DFT results

According to PBE0-D3(BJ), gaseous Zn(N(CH3)2)(C2H5) has a dipole moment of 0.54 D, a HOMO energy of -5.54 eV, a theoretical HOMO-LUMO gap of 5.17 eV, a zero-point energy of 382.5 kJ/mol and a standard entropy at 298 K of 412 J/(mol K). At the r²SCAN level, a Ga atom (bonded to 4 O; 3.28 Å from the defect) at an O vacancy holding one H (charge -1; as H on metal; the missing O was bonded to 1 In, 1 Ga and 2 Zn; nearest metals Zn at 1.9 Å, Zn at 2.1 Å, In at 2.7 Å, Ga at 2.7 Å and Zn at 3.1 Å) in amorphous InGaZnO$_{4}$ (remark: not checked against measurements; a learned potential made the glass; metals trap two of the electrons, and in HSE06 such forms are almost never as stable as charge +1; without the cell's charged background, about 0.2 eV higher per unit of positive charge; with the core hole its sign may differ) shows an initial-state Ga 1s binding-energy shift (relative to its element's mean in the defect-free film) of -0.18 eV and an initial-state Ga 1s binding-energy shift (relative to the same atom without the defect) of -0.20 eV. According to r²SCAN-D4//ωB97X-D3(BJ), the gas-phase dissociative ionization e⁻ + Ta(NMe2) → Ta + NMe2⁺ + 2 e⁻ (remark: not checked against measurements; an atom's spin-orbit lowering may be too small; a ground state's spin is unsure; the ion is taken intact, though it has a lower isomer) has a thermochemical threshold energy at 0 K of 12.31 eV. At the r²SCAN level, RuAl (space group Pm-3m) (in shear on (123) along [-1-11], other stresses relaxed) shows a strain normal to the plane (at 1.4% shear strain) of 0.1 %, a strain normal to the plane (at 3.5% shear strain) of 0.3 %, a strain normal to the plane (at 7% shear strain) of 0.7 %, a strain normal to the plane (at 10.5% shear strain) of 1.2 %, a strain normal to the plane (at 14% shear strain) of 1.8 % and a strain normal to the plane (at 17.5% shear strain) of 2.4 %.